When Ca4SbAs2 (space group I-42d, No. 122) is calculated with r²SCAN+rVV10, the zz component of the Ca electric-field-gradient tensor in its principal axis system is -1.01 ×10²¹ V/m², the EFG asymmetry parameter η at the Ca site is 0.82, the modulus of the calcium nuclear quadrupole coupling e²Qq/h is 0.996 MHz, the maximum calcium nuclear quadrupole resonance (NQR) frequency is 0.198 MHz, the zz component of the Sb electric-field-gradient tensor in its principal axis system is 6.37 ×10²¹ V/m² and the EFG asymmetry parameter η at the Sb site is 0.00.
We ran r2SCAN on TiNa4O4 (space group P-1, No. 2) and found that its zz component of the Ti electric-field-gradient tensor in its principal axis system is -2.80 ×10²¹ V/m², its EFG asymmetry parameter η at the Ti site is 0.22, its modulus of the titanium nuclear quadrupole coupling e²Qq/h is 16.7 MHz and its maximum titanium nuclear quadrupole resonance (NQR) frequency is 3.56 MHz.
When Mo2WSe2S4 (space group P-6m2, No. 187) is calculated with r²SCAN+rVV10, the zz component of the W electric-field-gradient tensor in its principal axis system is -14.1 ×10²¹ V/m², the EFG asymmetry parameter η at the W site is 0.00, the zz component of the Mo electric-field-gradient tensor in its principal axis system is -8.19 ×10²¹ V/m², the EFG asymmetry parameter η at the Mo site is 0.00, the modulus of the molybdenum nuclear quadrupole coupling e²Qq/h is 4.36 MHz and the maximum molybdenum nuclear quadrupole resonance (NQR) frequency is 1.31 MHz.
We ran r²SCAN+rVV10 on C5H5CdCl3N4 (space group P21/c, No. 14) and found that its zz component of the Cd electric-field-gradient tensor in its principal axis system is 3.52 ×10²¹ V/m² and its EFG asymmetry parameter η at the Cd site is 0.58.